DFT results

## monoclinic Nb3Co3Ni5 (No. 8)
r2SCAN results
remark: doubtful: it includes the strain energy of another functional's geometry
energy of mixing from Nb3Co8 and Nb3Ni8 in the C2/m structure: 22.32 meV/atom